According to LDA, AgCl6CuInTl (R3) (remark: doubtful: the cell and its end members may not have kept one structure) has a mixing enthalpy with respect to R-3 TlCu2InCl6 and R-3 TlAg2InCl6 of 4.934 meV per atom.